First-principles data

Task: estimate the r²SCAN result for Zn on Si's site in beta-Si3N4 [P63/m] (neutral, 2 unpaired electrons) (remark: the force constants are rough; sensitive to a small gap between the defect's levels).
Answer: Zn–N bond-stretching stiffness for each of the 2 N atoms closest to Zn 11.7 eV/Å², Zn–N bond-stretching force constant k (3rd closest N atom) 8.3 eV/Å² and Zn–N stretching force constant for the 4th nearest N atom 7.6 eV/Å²